First-principles data

1. tetragonal AgPd₂Sb in P4/mmm: r2SCAN a-axis length 4.631 Å, lattice parameter c 3.220 Å, density 10.64 g/cm3, ⟨d_NN⟩ 2.820 Å
2. monoclinic IrRb₄S₄ in C2/m: HISS (remark: not the ground state) bulk modulus B 20 GPa
3. stannite SnHgCu₂S₄: rev-vdW-DF2 (remark: doubtful: it includes the strain energy of another functional's geometry) formation enthalpy -0.38 eV/atom
4. monoclinic Ti₃Si₅Ge in C2, -2.25% [100] uniaxial strain: HSE06 V/N 13.9 Å³ per atom
5. cubic BaSbO₃ in Pm-3m, P = 2 GPa: HSE06 V/N 14.9 Å³ per atom
6. hexagonal CoInS₂ in P6₃/mmc: LDA V/N 17.9 Å³ per atom
7. cubic Ga₇Ti in Fm-3m: SevenNet-l3i5 (machine-learned potential) Hill-averaged shear modulus G_H 6.37 GPa, VRH-averaged elastic modulus E 18.57 GPa, C11 88.21 GPa, C12 66.78 GPa, C44 4.43 GPa, ν_H 0.458
8. tetragonal Cu₈Ag in I4/mmm: MVS DOS near E_F (about ±0.2 eV) 0.282 states/eV per atom